| formula | case | theory | remark | solute segregation energy to the energetically preferred site from a substitutional site in bulk CuAl₂ (negative if bound) [eV] |
|---|---|---|---|---|
| P substituting Cu at the metastable Σ5 (310)[001] symmetrical tilt grain boundary of θ-CuAl₂ | one solute per 0.91 nm² of boundary area | RPBE | not checked against measurements; the solute relaxes over 1 Å off that site | -0.63 |